Bi2GeS4 (R-3m) by LAK -> calculated minimum direct gap minus fundamental gap with the LAK functional 0.00 eV